amorphous In-Ga oxide (In:Ga = 1:1), O atom (of a hydroxyl; neighbours In at 2.11 Å (which has 5 O), In at 2.12 Å (6 O); H at 0.973 Å; 0.97 Å from the defect) at interstitial H (charge +1; as a hydroxyl; nearest metals In at 2.7 Å, In at 2.7 Å, In at 2.8 Å, Ga at 3.0 Å and Ga at 3.4 Å), 1 eV broadening, energy scale calibrated to ZnO's measured peak / r2SCAN with a full core hole (remark: such values missed their lab check; a learned potential made the glass) / O K-edge absorption onset at a cross section of 0.25 Mb 533.19 eV / center of mass of the O K-edge XAS spectrum between 528 and 548 eV 539.50 eV / location of the 1st of 2 maxima in the O K-edge absorption cross-section 534.7 eV / energy of the 2nd of 2 maxima in the oxygen K-edge X-ray absorption spectrum 538.6 eV
SiO2 in a low-density amorphous state, reaction Si-O + H2 → Si-H + H-O of one molecule with one Si-O bond, at one 1.62 Å bond picked for a low transition state, with the attacked Si bonded to 4 O, and the leaving O to 2 Si at an angle of 129° to the bond / transition-state theory on r2SCAN+rVV10 (remark: not checked against measurements; the glass is a bond-switching model; no tunnelling or back reaction) / common logarithm of the preexponential factor A in s⁻¹ (T = 900 °C, zero-point contribution included) 8.6
clean GaN(11-20), reaction Mg(C5H5)2(g) → MgC5H5* + C5H5* (dissociative adsorption; MgC5H5 goes to the Ga atom and C5H5 to the N atom) at two top atoms that face each other across a trough (bare Ga and bare N), 1.14 nm² cell / r2SCAN+rVV10 (remark: one fragment hasn't reached its own site) / Mg-Ga distance in the product between the atoms that were meant to bond 2.99 Å / formed C-N bond length in the final state (FS) 1.51 Å
monoclinic hafnia (P21/c), Mg_Hf-Sc_Hf pair, charge 0, spin 1/2, about C1 symmetry, nucleus: Hf with 7 O at 2.05 to 2.31 Å, 3.12 Å from the atom with the most spin / PBEsol on HSE06 geometries / integrated spin magnetization in the atom's Voronoi volume -0.004 electrons